Simulation summary

We ran DFT (r2SCAN) on an H atom (neighbours Ga at 1.63 Å (which has 3 O), Zn at 1.74 Å (3 O); nearest O at 2.71 and 2.77 Å) at an O vacancy holding one H (charge 0; as H on metal; the missing O was bonded to 2 Ga and 1 Zn; nearest metals Zn at 1.7 Å, Ga at 1.7 Å, Ga at 2.7 Å, Ga at 3.6 Å and In at 3.8 Å) in a-InGaZnO4 at a low density of 4.75 g/cm³ (remark: a learned potential made the glass; it may ionize in a larger cell; this form is never the stable one in HSE06) and found that its net s spin on the atom (in its PAW sphere) is 0.003 electrons.
We ran DFT (r2SCAN) on a Zn atom (neighbours O at 1.93, 1.98 and 1.98 Å; nearest metal Ga at 2.85 Å; 1.85 Å from the defect) with the most spin in its sphere at an O vacancy (charge +1; the missing O was bonded to 1 In, 1 Ga and 1 Zn; nearest metals Zn at 1.8 Å, In at 1.9 Å, Ga at 2.4 Å, Zn at 3.0 Å and In at 3.3 Å) in amorphous In-Ga-Zn-O (In:Ga:Zn = 2:1:2) (remark: a learned potential made the glass; this form is never the stable one in HSE06) and found that its net s spin on the atom (in its PAW sphere) is 0.061 electrons, its net p spin on the atom (in its PAW sphere) is 0.054 electrons and its net d spin on the atom (in its PAW sphere) is 0.000 electrons.
We ran LAK on r2SCAN geometries on an In atom (neighbours O at 2.09, 2.14, 2.14, 2.14 and 2.25 Å; nearest metal In at 2.92 Å; 4.5 Å from the defect) at an O vacancy (charge +1; the missing O was bonded to 3 In; nearest metals In at 1.9 Å, In at 2.1 Å, In at 2.7 Å, Zn at 3.0 Å and Zn at 3.3 Å) in amorphous indium-zinc oxide (1:1 In:Zn) (remark: a learned potential made the glass; this form is never the stable one in HSE06) and found that its net s spin on the atom (in its PAW sphere) is -0.001 electrons, its net p spin on the atom (in its PAW sphere) is -0.001 electrons and its net d spin on the atom (in its PAW sphere) is 0.000 electrons.
We ran DFT (r2SCAN) on an H atom (neighbours Ga at 1.57 Å (which has 3 O); nearest O at 2.66 and 2.73 Å) at an O vacancy holding one H (charge 0; as H on metal; the missing O was bonded to 1 In and 2 Ga; nearest metals Ga at 1.9 Å, In at 2.1 Å, Ga at 2.1 Å, Ga at 3.1 Å and Ga at 3.6 Å) in amorphous indium-gallium oxide (1:5 In:Ga) (remark: a learned potential made the glass; this form is never the stable one in HSE06) and found that its net s spin on the atom (in its PAW sphere) is 0.018 electrons.
We ran HSE06 on r2SCAN geometries on an In atom (neighbours O at 2.00, 2.09, 2.10 and 2.11 Å; nearest metal Zn at 3.15 Å; 2.5 Å from the defect) at an O vacancy (charge +1; the missing O was bonded to 1 In, 1 Ga and 2 Zn; nearest metals Ga at 1.8 Å, Zn at 2.2 Å, In at 2.5 Å, Zn at 2.6 Å and Zn at 3.2 Å) in amorphous In-Ga-Zn-O (In:Ga:Zn = 1:1:4) (remark: a learned potential made the glass; this form is never the stable one in HSE06) and found that its net s spin on the atom (in its PAW sphere) is 0.002 electrons, its net p spin on the atom (in its PAW sphere) is 0.001 electrons and its net d spin on the atom (in its PAW sphere) is 0.002 electrons.
When an O atom (neighbours Ga at 1.87 Å (which has 4 O), Zn at 1.93 Å (3 O), Zn at 2.00 Å (3 O), Zn at 2.11 Å (4 O); 2.87 Å from the defect) at an O vacancy (charge +1; the missing O was bonded to 4 Zn; nearest metals Zn at 1.8 Å, Zn at 2.1 Å, Zn at 2.3 Å, Zn at 2.5 Å and Zn at 3.4 Å) in amorphous Ga-Zn oxide (Ga:Zn = 1:5) is calculated with DFT (r2SCAN) (remark: a learned potential made the glass; this form is never the stable one in HSE06), the net s spin on the atom (in its PAW sphere) is 0.008 electrons and the net p spin on the atom (in its PAW sphere) is 0.052 electrons.
When an In atom (neighbours O at 2.17, 2.17, 2.19, 2.21, 2.21 and 2.25 Å; nearest metal Zn at 2.96 Å; 7.25 Å from the defect) at an O vacancy (charge +1; the missing O was bonded to 2 Ga and 1 Zn; nearest metals Ga at 1.8 Å, Zn at 2.2 Å, Ga at 2.3 Å, Zn at 3.1 Å and Ga at 3.1 Å) in amorphous In-Ga-Zn-O (In:Ga:Zn = 1:3:6) is calculated with LAK on r2SCAN geometries (remark: a learned potential made the glass; it may ionize in a larger cell; this form is never the stable one in HSE06), the net s spin on the atom (in its PAW sphere) is 0.001 electrons, the net p spin on the atom (in its PAW sphere) is 0.000 electrons and the net d spin on the atom (in its PAW sphere) is 0.000 electrons.
When a Ga atom (neighbours O at 1.89, 1.95, 1.98, 2.03 and 2.05 Å; nearest metal Ga at 3.02 Å; 1.79 Å from the defect) at an O vacancy (charge +1; the missing O was bonded to 1 In and 3 Ga; nearest metals Ga at 1.8 Å, Ga at 1.8 Å, Ga at 2.3 Å, In at 2.8 Å and Ga at 3.1 Å) in amorphous indium-gallium oxide (1:2 In:Ga) is calculated with DFT (r2SCAN) (remark: a learned potential made the glass; this form is never the stable one in HSE06), the net s spin on the atom (in its PAW sphere) is 0.018 electrons, the net p spin on the atom (in its PAW sphere) is 0.020 electrons and the net d spin on the atom (in its PAW sphere) is 0.009 electrons.
We ran HSE06 on r2SCAN geometries on an In atom (neighbours O at 2.09, 2.24, 2.26, 2.31 and 2.36 Å; nearest metal In at 3.26 Å; 2.0 Å from the defect) with the most spin in its sphere at an O vacancy (charge +1; the missing O was bonded to 2 In and 2 Zn; nearest metals In at 2.0 Å, Zn at 2.0 Å, In at 2.5 Å, Zn at 2.7 Å and Zn at 3.1 Å) in amorphous In-Ga-Zn-O (In:Ga:Zn = 5:1:6) (remark: a learned potential made the glass; it may ionize in a larger cell; this form is never the stable one in HSE06) and found that its net s spin on the atom (in its PAW sphere) is 0.116 electrons, its net p spin on the atom (in its PAW sphere) is 0.045 electrons and its net d spin on the atom (in its PAW sphere) is 0.004 electrons.
When an O atom (neighbours Ga at 1.86 Å (which has 4 O), Zn at 1.95 Å (3 O), In at 2.10 Å (5 O); 2.91 Å from the defect) at an O vacancy (charge +1; the missing O was bonded to 2 Ga and 1 Zn; nearest metals Ga at 1.9 Å, Zn at 1.9 Å, Ga at 1.9 Å, Ga at 3.1 Å and Ga at 3.3 Å) in amorphous In-Ga-Zn oxide (In:Ga:Zn = 1:2:1) is calculated with LAK on r2SCAN geometries (remark: a learned potential made the glass; the structure isn't a minimum in HSE06; this form is never the stable one in HSE06), the net s spin on the atom (in its PAW sphere) is 0.002 electrons and the net p spin on the atom (in its PAW sphere) is 0.032 electrons.
When an O atom (neighbours Ga at 1.85 Å (which has 4 O), Ga at 1.87 Å (4 O), Ga at 1.98 Å (3 O); 2.47 Å from the defect) at an O vacancy (charge +1; the missing O was bonded to 3 Ga; nearest metals Ga at 1.6 Å, Ga at 2.8 Å, Ga at 2.9 Å, Ga at 3.2 Å and Ga at 3.3 Å) in a-Ga2O3 is calculated with DFT (r2SCAN) (remark: a learned potential made the glass; this form is never the stable one in HSE06), the net s spin on the atom (in its PAW sphere) is 0.015 electrons and the net p spin on the atom (in its PAW sphere) is 0.058 electrons.
We ran LAK on r2SCAN geometries on an O atom (neighbours Ga at 1.90 Å (which has 5 O), Ga at 1.96 Å (5 O), Zn at 2.03 Å (4 O), Zn at 2.12 Å (5 O); 2.67 Å from the defect) at interstitial H (charge 0; as H on metal; nearest metals Zn at 1.6 Å, Ga at 2.5 Å, Zn at 2.8 Å, Ga at 3.0 Å and In at 3.2 Å) in amorphous In-Ga-Zn-O (In:Ga:Zn = 1:3:2) (remark: a learned potential made the glass; the structure isn't a minimum in HSE06; this form is never the stable one in HSE06) and found that its net s spin on the atom (in its PAW sphere) is 0.004 electrons and its net p spin on the atom (in its PAW sphere) is 0.088 electrons.
We ran LAK on r2SCAN geometries on an In atom (neighbours O at 2.02, 2.04, 2.05 and 2.08 Å; nearest metal Zn at 3.01 Å; 3.99 Å from the defect) at an O vacancy (charge +1; the missing O was bonded to 1 In, 2 Ga and 1 Zn; nearest metals In at 1.8 Å, Ga at 2.1 Å, Zn at 2.1 Å, Ga at 2.2 Å and In at 3.8 Å) in amorphous In-Ga-Zn oxide (In:Ga:Zn = 3:1:2) (remark: a learned potential made the glass; it may ionize in a larger cell; this form is never the stable one in HSE06) and found that its net s spin on the atom (in its PAW sphere) is 0.003 electrons, its net p spin on the atom (in its PAW sphere) is 0.001 electrons and its net d spin on the atom (in its PAW sphere) is 0.000 electrons.
We ran HSE06 on r2SCAN geometries on an In atom (neighbours O at 2.07, 2.16, 2.26, 2.29 and 2.60 Å; nearest metal Zn at 2.97 Å; 1.76 Å from the defect) with the most spin in its sphere at an O vacancy (charge +1; the missing O was bonded to 2 In and 2 Zn; nearest metals In at 1.8 Å, Zn at 1.8 Å, Zn at 2.4 Å, In at 2.4 Å and Zn at 3.7 Å) in amorphous In-Ga-Zn-O (In:Ga:Zn = 2:1:3) (remark: a learned potential made the glass; it may ionize in a larger cell; this form is never the stable one in HSE06) and found that its net s spin on the atom (in its PAW sphere) is 0.127 electrons, its net p spin on the atom (in its PAW sphere) is 0.078 electrons and its net d spin on the atom (in its PAW sphere) is 0.007 electrons.
We ran LAK on r2SCAN geometries on an H atom (neighbours In at 1.84 Å (which has 5 O), In at 1.96 Å (4 O); nearest O at 2.79 and 2.80 Å) at an O vacancy holding one H (charge 0; as H on metal; the missing O was bonded to 3 In; nearest metals In at 2.0 Å, In at 2.1 Å, In at 2.1 Å, Ga at 3.5 Å and In at 3.8 Å) in amorphous In-Ga-Zn-O (In:Ga:Zn = 3:1:1) (remark: a learned potential made the glass; it may ionize in a larger cell; this form is never the stable one in HSE06) and found that its net s spin on the atom (in its PAW sphere) is 0.026 electrons.
When a Ga atom (neighbours O at 1.82, 1.83 and 1.87 Å; nearest metal Zn at 2.84 Å; 1.81 Å from the defect) with the most spin in its sphere at an O vacancy (charge +1; the missing O was bonded to 2 Ga and 2 Zn; nearest metals Zn at 1.7 Å, Ga at 1.8 Å, Ga at 2.2 Å, Zn at 2.9 Å and Ga at 3.6 Å) in amorphous gallium-zinc oxide (1:2 Ga:Zn) is calculated with HSE06 on r2SCAN geometries (remark: a learned potential made the glass; this form is never the stable one in HSE06), the net s spin on the atom (in its PAW sphere) is 0.059 electrons, the net p spin on the atom (in its PAW sphere) is 0.085 electrons and the net d spin on the atom (in its PAW sphere) is 0.018 electrons.
We ran DFT (r2SCAN) on a Ga atom (neighbours O at 1.82, 1.83, 1.88 and 1.91 Å; H at 2.19 Å; nearest metal Ga at 3.06 Å; 2.19 Å from the defect) at interstitial H (charge 0; as H on metal; nearest metals Zn at 1.8 Å, Ga at 2.2 Å, In at 2.5 Å, Ga at 3.2 Å and Ga at 3.4 Å) in amorphous In-Ga-Zn-O (In:Ga:Zn = 2:3:1) (remark: a learned potential made the glass; the structure isn't a minimum in HSE06; this form is never the stable one in HSE06) and found that its net s spin on the atom (in its PAW sphere) is -0.004 electrons, its net p spin on the atom (in its PAW sphere) is -0.002 electrons and its net d spin on the atom (in its PAW sphere) is 0.007 electrons.
We ran HSE06 on r2SCAN geometries on an In atom (neighbours O at 2.09, 2.13, 2.16, 2.17 and 2.29 Å; nearest metal Zn at 3.00 Å; 2.59 Å from the defect) at an O vacancy (charge +1; the missing O was bonded to 1 In and 3 Zn; nearest metals Zn at 1.8 Å, Zn at 2.0 Å, Zn at 2.4 Å, In at 2.6 Å and Zn at 3.1 Å) in amorphous indium-zinc oxide (1:3 In:Zn) (remark: a learned potential made the glass; it may ionize in a larger cell; this form is never the stable one in HSE06) and found that its net s spin on the atom (in its PAW sphere) is 0.004 electrons, its net p spin on the atom (in its PAW sphere) is 0.001 electrons and its net d spin on the atom (in its PAW sphere) is 0.002 electrons.
We ran DFT (r2SCAN) on an O atom (neighbours Ga at 1.85 Å (which has 4 O), Ga at 1.88 Å (3 O), Zn at 1.98 Å (4 O); 2.8 Å from the defect) at an O vacancy (charge +1; the missing O was bonded to 3 Ga; nearest metals Ga at 1.6 Å, Ga at 1.9 Å, Ga at 2.1 Å, Zn at 3.2 Å and Ga at 3.2 Å) in amorphous gallium-zinc oxide (2:1 Ga:Zn) (remark: a learned potential made the glass; this form is never the stable one in HSE06) and found that its net s spin on the atom (in its PAW sphere) is 0.007 electrons and its net p spin on the atom (in its PAW sphere) is 0.072 electrons.
We ran LAK on r2SCAN geometries on an O atom (neighbours Ga at 1.84 Å (which has 4 O), In at 2.12 Å (5 O), In at 2.20 Å (5 O); 2.53 Å from the defect) at an O vacancy (charge +1; the missing O was bonded to 2 In and 1 Ga; nearest metals In at 1.9 Å, In at 2.0 Å, Ga at 2.3 Å, Ga at 3.6 Å and Ga at 3.6 Å) in amorphous indium-gallium oxide (1:1 In:Ga) (remark: a learned potential made the glass; this form is never the stable one in HSE06) and found that its net s spin on the atom (in its PAW sphere) is 0.006 electrons and its net p spin on the atom (in its PAW sphere) is 0.043 electrons.
We ran LAK on r2SCAN geometries on an O atom (neighbours In at 2.08 Å (which has 5 O), In at 2.16 Å (5 O), In at 2.17 Å (7 O), In at 2.38 Å (7 O); 2.75 Å from the defect) at an O vacancy (charge +1; the missing O was bonded to 4 In; nearest metals In at 1.9 Å, In at 2.1 Å, In at 2.3 Å, In at 2.5 Å and Ga at 3.4 Å) in amorphous indium-gallium oxide (2:1 In:Ga) (remark: a learned potential made the glass; it may ionize in a larger cell; this form is never the stable one in HSE06) and found that its net s spin on the atom (in its PAW sphere) is 0.004 electrons and its net p spin on the atom (in its PAW sphere) is 0.036 electrons.
When an H atom (neighbours Zn at 1.67 Å (which has 3 O), In at 1.83 Å (4 O); nearest O at 2.32 and 2.72 Å) at an O vacancy holding one H (charge 0; as H on metal; the missing O was bonded to 3 In and 1 Zn; nearest metals Ga at 1.7 Å, In at 1.8 Å, In at 2.3 Å, Zn at 2.9 Å and In at 3.6 Å) in amorphous In-Ga-Zn-O (In:Ga:Zn = 2:1:1) is calculated with HSE06 on r2SCAN geometries (remark: a learned potential made the glass; this form is never the stable one in HSE06), the net s spin on the atom (in its PAW sphere) is 0.002 electrons.
We ran DFT (r2SCAN) on an O atom (neighbours Zn at 1.96 Å (which has 4 O), Zn at 1.98 Å (4 O), Zn at 1.99 Å (4 O), In at 2.21 Å (4 O); 3.1 Å from the defect) at an O vacancy (charge +1; the missing O was bonded to 1 In and 3 Zn; nearest metals Zn at 2.0 Å, In at 2.0 Å, Zn at 2.3 Å, Zn at 2.4 Å and Zn at 3.6 Å) in amorphous indium-zinc oxide (1:5 In:Zn) (remark: a learned potential made the glass; this form is never the stable one in HSE06) and found that its net s spin on the atom (in its PAW sphere) is 0.004 electrons and its net p spin on the atom (in its PAW sphere) is 0.045 electrons.
We ran DFT (r2SCAN) on a Zn atom (neighbours O at 1.95, 1.96, 1.97 and 2.08 Å; nearest metal Ga at 3.09 Å; 4.89 Å from the defect) at an O vacancy (charge +1; the missing O was bonded to 1 Ga and 3 Zn; nearest metals Ga at 1.8 Å, Zn at 2.1 Å, Zn at 2.7 Å, Ga at 2.8 Å and Zn at 3.1 Å) in amorphous gallium-zinc oxide (1:1 Ga:Zn) (remark: a learned potential made the glass; this form is never the stable one in HSE06) and found that its net s spin on the atom (in its PAW sphere) is 0.003 electrons, its net p spin on the atom (in its PAW sphere) is 0.002 electrons and its net d spin on the atom (in its PAW sphere) is 0.003 electrons.
When an O atom (neighbours Zn at 1.86 Å (which has 4 O), In at 2.04 Å (5 O), In at 2.13 Å (6 O); 2.33 Å from the defect) at an O vacancy holding two H (charge +1; as two H on metals; the missing O was bonded to 3 In and 1 Zn; nearest metals In at 2.2 Å, In at 2.2 Å, In at 2.5 Å, Zn at 2.6 Å and In at 3.3 Å) in amorphous In-Zn oxide (In:Zn = 2:1) is calculated with HSE06 on r2SCAN geometries (remark: a learned potential made the glass; the structure isn't a minimum in HSE06; this form is never the stable one in HSE06), the net s spin on the atom (in its PAW sphere) is 0.005 electrons and the net p spin on the atom (in its PAW sphere) is 0.113 electrons.
When an H atom (neighbours In at 2.27 Å (which has 4 O), In at 2.35 Å (6 O); nearest O at 2.10 and 2.27 Å) with the most spin in its sphere at interstitial H (charge 0; as H on metal; nearest metals In at 2.3 Å, Ga at 2.3 Å, In at 2.4 Å, Ga at 2.4 Å and Ga at 2.9 Å) in amorphous In-Ga-Zn-O (In:Ga:Zn = 2:2:1) is calculated with DFT (r2SCAN) (remark: a learned potential made the glass; this form is never the stable one in HSE06), the net s spin on the atom (in its PAW sphere) is 0.304 electrons.
We ran DFT (r2SCAN) on an In atom (neighbours O at 2.00, 2.15, 2.19, 2.20 and 2.26 Å; nearest metal Zn at 2.92 Å; 2.2 Å from the defect) at an O vacancy (charge +1; the missing O was bonded to 3 In and 1 Zn; nearest metals Zn at 1.8 Å, In at 2.2 Å, In at 2.3 Å, In at 2.5 Å and In at 3.6 Å) in amorphous In-Ga-Zn oxide (In:Ga:Zn = 5:1:3) (remark: a learned potential made the glass; it may ionize in a larger cell; this form is never the stable one in HSE06) and found that its net s spin on the atom (in its PAW sphere) is 0.020 electrons, its net p spin on the atom (in its PAW sphere) is 0.024 electrons and its net d spin on the atom (in its PAW sphere) is 0.012 electrons.
We ran DFT (r2SCAN) on an In atom (neighbours O at 2.11, 2.11, 2.13, 2.16, 2.30 and 2.33 Å; nearest metal Ga at 3.03 Å; 3.62 Å from the defect) at an O vacancy (charge +1; the missing O was bonded to 2 Ga and 1 Zn; nearest metals Zn at 1.8 Å, Ga at 1.8 Å, Ga at 2.3 Å, Zn at 3.5 Å and In at 3.6 Å) in amorphous In-Ga-Zn oxide (In:Ga:Zn = 1:4:1) (remark: a learned potential made the glass; this form is never the stable one in HSE06) and found that its net s spin on the atom (in its PAW sphere) is 0.001 electrons, its net p spin on the atom (in its PAW sphere) is 0.000 electrons and its net d spin on the atom (in its PAW sphere) is 0.000 electrons.
We ran LAK on r2SCAN geometries on a Ga atom (neighbours O at 1.82, 1.83, 1.87 and 1.87 Å; nearest metal Ga at 3.05 Å; 4.28 Å from the defect) at an O vacancy holding one H (charge 0; as H on metal; the missing O was bonded to 3 Ga; nearest metals Ga at 1.7 Å, Ga at 2.2 Å, Ga at 2.3 Å, Zn at 3.2 Å and Ga at 3.5 Å) in amorphous gallium-zinc oxide (5:1 Ga:Zn) (remark: a learned potential made the glass; this form is never the stable one in HSE06) and found that its net s spin on the atom (in its PAW sphere) is 0.004 electrons, its net p spin on the atom (in its PAW sphere) is 0.003 electrons and its net d spin on the atom (in its PAW sphere) is 0.001 electrons.